crystal & case & theory & remark & vibrational frequency in the harmonic approximation [cm-1] \\
\hline
α-cristobalite SiO$_{2}$(101) slab bearing 4.9 single silanols (≡Si-OH) per square nanometer of surface & band of the Si-O stretch of OH bonded to Si (mixed with the bend of OH bonded to Si; motion of the slab's own bonds; the lower in wavenumber of 2 such; one mode per cell) at the reacting site before the step O-Hf(C5H5)2Cl* + H2O → O-Hf(C5H5)2(OH)* + HCl (earlier: HfCp2Cl2 binds at O-H and loses Cl as HCl), 1.6 nm² surface cell & GGA-PBEsol & such values missed their lab check in r2SCAN+rVV10 & 870 \\
β-Si3N4(0001) with 6.0 NH2 and 6.0 NH per nm² & band of the Ru-C stretch of CH bonded to two C and Ru (mixed with the Ru-C stretch of C bonded to three C and Ru; one mode per cell) at the reacting site after the step N-H* + Ru(EtCp)(dmpd) → N-Ru(EtCp)* + Hdmpd (dmpd = 2,4-dimethylpentadienyl), 1.5 nm² cell & GGA-PBEsol & such values missed their lab check in r2SCAN+rVV10; the product may have lower forms; less sure, as it couples to atoms that were held & 468 \\